Calculated properties

Compound	Symmetry	Case	Method	Remark	Result
β-Ga2O3(-201) capped with amorphous Al2O3	-	Ga atom (bonded to 1 H at 1.58 Å and 3 O at 1.88 to 1.93 Å; bonded to the added H; 0.2 Å into the β-Ga2O3 from the interface) at interstitial H (charge -1; 1.1 Å into the amorphous Al2O3 from the interface) in a stack	r2SCAN ΔSCF on HSE06 geometries	atoms' shifts narrowly missed their lab check; one small model of the interface; the glass has partly ordered	Ga 2p binding-energy shift (ΔEB) with respect to the average line in the β-Ga2O3 without the defect -0.99 eV
ZnTe (F-43m) at 6.25% P occupancy of the Te site (1.1×10²¹ P atoms per cm³)	-	charge-neutral periodic doping, cell fixed to the undoped r2SCAN+rVV10 lattice, dopant site symmetry -43m	r²SCAN	not checked against measurements	mean nearest-neighbour distance of phosphorus 2.327 Å; P off-centering distance 0.00 Å; mean bond distance between the atom to be replaced and its first neighbours in the perfect host crystal 2.633 Å
alpha-aluminium oxide	R-3c	hafnium-hydrogen pair (Hf_Al–H_i), charge -1, spin 1/2, about C1 symmetry, nucleus: O with 3 Al at 1.81 to 1.91 Å and 1 Hf at 2.09 Å, 2.09 Å from the atom with the most spin	DD-PBE0 on HSE06 geometries	the sign means little, as η is near 1	CQ(¹⁷O) 2.68 MHz
Si dangling bond backed by Si_2O, with added SH, in the interface region of Al2O3 on a Si(001) substrate	-	0.6 Å from the bottom Al2O3/Si(001) interface (interface 2), on the Si side	r²SCAN	one site in one model; the site was built around H, so may be tight; a lower structure may be missing; the passivant also bonds to other atoms; not checked against measurements	passivation reaction energy (negative if exothermic) exchanging atoms with orthorhombic S8 and H2 molecules (Fermi level at mid-gap of Si) -2.00 eV; energy change on passivation by H2S, giving off 1/2 H2, with the Fermi level at the centre of the silicon band gap (negative if energy is released) -1.72 eV
beta-trisilicon tetranitride	P6_3/m	boron-germanium pair (B_Si–Ge_Si), charge 0, spin 1/2, about Cs symmetry, nucleus: B with 4 N at 1.58 to 1.69 Å, part of the defect, 1.69 Å from the atom with the most spin	r2SCAN on HSE06 geometries	-	boron-11 quadrupole coupling constant (QCC) 0.97 MHz; Voronoi spin population of the atom -0.013 electrons
Al(CH3)2 adsorbate on RuAl(100) (Al termination) precovered with acetylacetonate at 2.5 nm⁻²	-	1.61 nm² cell, acac: acetylacetonate	RPBE//rev-vdW-DF2	the same calculation in rev-vdW-DF2 missed its lab check on clean surfaces	energy of formation from Al(s), CH4(g) and H2(g) 2.08 eV
MgZn3Se4	P-43m	aluminum-for-magnesium substitution, ordered phase of the alloy	r2SCAN with HSE06 band edges	this method missed its lab check	most positive stable charge state 1 e; lowest stable charge state 0.00 e
hexagonal boron nitride	-	nitrogen-vacancy pair (N_B–V_B), at the measured lattice, charge +1, spin 1, about C2v symmetry, nucleus: B with 3 N at 1.43 to 1.46 Å, 2.37 Å from the atom with the most spin, mean of 2 alike	HSE06	-	boron-11 quadrupole coupling constant (QCC) 3.43 MHz; EFG asymmetry parameter η 0.32; Voronoi spin population of the atom 0.040 electrons; Ns↑ − Ns↓ in the atom's PAW sphere 0.001 electrons; Np↑ − Np↓ in the atom's PAW sphere 0.022 electrons
clean InP(110)	-	reaction Bi(CH3)3(g) → Bi(CH3)2* + CH3* (dissociative adsorption; Bi(CH3)2 goes to the P atom and CH3 to the In atom) at two bonded surface atoms (bare In and bare P), 1.47 nm² cell	HSE06-D3(BJ)//r2SCAN+rVV10	its k-points omit Γ, so the gap may be too wide	calculated thin-slab band gap including surface states before the reaction 2.37 eV; energy of the slab's highest occupied state with respect to vacuum prior to reaction -5.83 eV; pre-reaction slab LUMO (vs. vacuum) -3.46 eV; calculated E_LUMO − E_HOMO of the thin slab in the TS configuration (surface states counted) 1.67 eV; calculated HOMO–LUMO gap of the thin slab with adsorbed reaction products (including surface states) 2.42 eV
cleavage of the Al–F bond in AlF2(H2O)3-F by aqueous HF	-	3 extra explicit H2O, [etchant] = 1 M, incoming ligand coordinates to the metal first	DLPNO-CCSD(T)/CBS//B3LYP-D4 plus ωB97M-V/SMD solvation	this method missed its lab check	ΔG(separated reactants → product complex) at 25 °C 0.6 kJ/mol
As2Se3 in the amorphous state	-	reaction As-As + H2 → As-H + H-As of one molecule with one As-As bond, d(As–As) = 2.54 Å, site selected for a low-lying TS, attacked As (2 Se + 1 As), leaving As (2 Se + 1 As, at 84° and 99° to the bond)	transition-state theory on r2SCAN+rVV10	not checked against measurements; a learned potential made the glass; other bonds change too; rough, as the saddle's unstable mode wasn't resolved; the gap nearly closes, so one determinant may be unreliable; no tunnelling or back reaction	log10 of the pre-exponential factor in s⁻¹ at 900 °C, including the zero-point contribution 11.8
CH3CH2I* decomposition to CH2CH2I* and H* on the (111) face of rhodium carrying 1.9 acetylacetonate groups per square nanometer	-	1.57 nm² cell, acac: acetylacetonate	rev-vdW-DF2	this method missed its lab check on clean surfaces' barriers; an adsorbed state may be short-lived	reverse reaction barrier with respect to separately adsorbed products 0.68 eV
adsorbate-free Co(0001) surface	-	ordered monolayer of the thiol C11H22S (R-SH → RS* + ½ H2, R = undec-10-enyl), areal density 4.76 nm⁻², 1-molecule supercell	optB88-vdW on rev-vdW-DF2 geometries	this kind of calculation missed its lab check; such changes were mostly too negative; noisy by about 0.05 eV	work function difference (coated minus uncoated) -1.44 eV
(111)-oriented aluminum with 3.6 × 10¹⁴ bromine atoms/cm² added to its bare surface	-	recoil ejection of Br from the surface, outermost Br atom with 1 Br-Al bond to the surface, 3.5 eV recoil along the outward surface normal, 0.83 nm² cell, 0 K, single trajectory	r2SCAN molecular dynamics	-	change in potential energy ΔU at t = 21.15 fs 0.59 eV; change in potential energy ΔU at t = 39.6 fs 1.12 eV; change in potential energy ΔU at t = 66.87 fs 1.51 eV; change in potential energy ΔU at t = 107.4 fs 1.70 eV; change in potential energy ΔU at t = 150.17 fs 2.18 eV; change in potential energy ΔU at t = 193.02 fs 3.02 eV
bare NiSi(010), in the setting Pnma, whose b is the shortest axis	-	surface Si atom (bonded to 4 Ni and Si, and to C of the adsorbate; level with the adsorbate-free surface's top heavy atom) beside intact adsorbed CoCp2, coverage 0.89 per nm²	r2SCAN ΔSCF on r2SCAN+rVV10 geometries	its lab check passed, but had no case like this; the thin slab distorts; the surface is metastable, as it has a lower form; partly dissociated, with a bond stretched by over 18%; a bond of the surface opens	Si 2p3/2 core-level binding energy (CLBE, Fermi-level reference, aligned to one measured peak) 99.43 eV; Si 2p3/2 binding energy shift relative to the substrate peak -0.13 eV; initial-state Si 2p3/2 chemical shift referenced to the substrate signal -0.10 eV; relaxation contribution to the Si 2p3/2 chemical shift with respect to the substrate peak -0.03 eV
hydroxylated m-ZrO2(-111), 4.5 bridging OH groups per nm²	-	ordered monolayer of the silanetriol C4H12O3Si (O-H* + R-Si(OH)3 → O-Si(OH)2R* + H2O, R = butyl), areal density 2.25 nm⁻², 1-molecule supercell	rev-vdW-DF2	not checked against measurements; the silanes aren't cross-linked; protons moved, so the layer isn't quite the equation's product; includes a rearrangement of the surface	reaction energy per molecule relative to the uncoated surface and gas-phase molecules (negative = favorable) -1.75 eV; energy change per unit area on reaction of the gas with the uncoated surface (negative if energy is released) -3.9 eV/nm²